First-principles data

| compound | symmetry | system | method | δIS(⁹⁹Ru) [mm/s] |
|---|---|---|---|---|
| Ba3 O10 Ru2 | P3 | element: Ru | r2SCAN, calibrated | 0.66 |